Calculated properties

thermal ALD of MoSi2 on Si-terminated hexagonal MoSi2(10-11) from MoH2Cp2, then SiH4, doses: 10 Pa for 2 s then 100 Pa for 10 s, with 5 s purges
functional: a mean-field microkinetic model on r2SCAN+rVV10//rev-vdW-DF2 (worse than guessing on published processes)
remark: this model missed its lab check; growth from the precursor alone may be false; the model has no sink for the precursor's carbon, so any that stays limits growth; saturation is unsure, as dense layers rebuild the surface; no growth of MoSi2, with solid SiC favoured; that may be false, as this functional puts deposition too far uphill
net Mo atom uptake per ALD cycle at 200 °C: 0.00 atoms/nm²
net Si atom uptake per ALD cycle at 200 °C: 0.00 atoms/nm²
net Mo atom uptake per ALD cycle at 300 °C: 0.00 atoms/nm²
net Si atom uptake per ALD cycle at 300 °C: 0.00 atoms/nm²

thermal ALD of Mo2N on Mo/N-terminated β-Mo2N(001) from MoBr4, then H2, then NH3, doses: 10 Pa for 2 s then 100 Pa for 10 s then 100 Pa for 10 s, with 5 s purges
functional: a mean-field microkinetic model on rev-vdW-DF2 (worse than guessing on published processes)
remark: this model missed its lab check; the model lacks some of a nitride's states, so a lack of growth may be false; growth from the precursor alone may be false; saturation is unsure, as dense layers rebuild the surface; no growth of Mo2N; that may be false, as this functional puts deposition too far uphill
net Mo atom uptake per ALD cycle at 100 °C: 0.00 atoms/nm²
net N atom uptake per ALD cycle at 100 °C: 0.00 atoms/nm²
net Mo atom uptake per ALD cycle at 200 °C: 0.00 atoms/nm²
net N atom uptake per ALD cycle at 200 °C: 0.00 atoms/nm²
net Mo atom uptake per ALD cycle at 300 °C: 0.12 atoms/nm²
net N atom uptake per ALD cycle at 300 °C: 0.12 atoms/nm²

thermal ALD cycle MoI₄ → purge → SiH₃CH₃ → purge for Mo₅Si₃ on the Si-terminated (110) surface of Mo₅Si₃, doses: 10 Pa for 2 s then 100 Pa for 10 s, with 5 s purges
functional: a mean-field microkinetic model on rev-vdW-DF2 (worse than guessing on published processes)
remark: this model missed its lab check; growth from the precursor alone may be false; saturation is unsure, as dense layers rebuild the surface; no growth of Mo5Si3, with solid C favoured; that may be false, as this functional puts deposition too far uphill; not yet steady; the outcome rests on a by-product's vapour pressure, which is very unsure
net Mo atom uptake per ALD cycle at 400 °C: 0.0050 atoms/nm²
net Si atom uptake per ALD cycle at 400 °C: 0.010 atoms/nm²

thermal ALD of Mo on Mo(111) using Cp2MoH2 followed by O₃, doses: 10 Pa for 2 s then 100 Pa for 10 s, with 5 s purges
functional: a mean-field microkinetic model on optB88-vdW//rev-vdW-DF2 (worse than guessing on published processes)
remark: this model missed its lab check; the growth of metal is probably false, as such processes give oxides; the precursor already loosens a ligand as it lands; the model has no sink for the precursor's carbon, so any that stays limits growth; saturation is unsure, as dense layers rebuild the surface; self-limited growth, with solid MoO2 favoured
net Mo atom uptake per ALD cycle at 300 °C: 2.4 atoms/nm²